Computed values

1. Ba$_{3}$Sc$_{4}$O$_{9}$ (space group R$\bar{3}$, rhombohedral): hybrid DFT (HSE06) computed smallest direct gap 5.326 eV
2. W$_{3}$VC$_{4}$ (space group Cmm2, orthorhombic): DFT (PBEsol) E$_{f}$ -0.2 eV per atom
3. HfSnS2Se2 (space group Cm), -4.5% uniaxial strain along [001]: r²SCAN+D3(BJ) (remark: without LO-TO splitting) maximum zone-center phonon frequency (no LO-TO splitting) 329 cm-1
4. KTlPdClBr$_{3}$ (space group Pm, monoclinic): SCAN+rVV10 V/N 32 Å3/atom
5. Sr$_{3}$Se$_{2}$Te (space group P$\bar{3}$m1, trigonal): PET-OMAD-S (machine-learned potential) (remark: without LO-TO splitting) maximum zone-center phonon frequency (no LO-TO splitting) 175 cm-1
6. K$_{2}$LiAlH$_{6}$ (space group Fm$\bar{3}$m, cubic), at 4.5 GPa: r²SCAN+D3(BJ)-ATM computed bandgap energy 3.5 eV
7. Hf$_{2}$PtPd (space group Cmmm, orthorhombic): optB88-vdW density of states within about 0.2 eV of the Fermi energy 0.911 states/eV per atom, avg. Fermi velocity v$_{F}$ 5.172 10⁵ m/s
8. La2CuZnSi2 (space group Amm2): DFT (r2SCAN) density of states within about 0.4 eV of the Fermi energy 0.608 states/eV per atom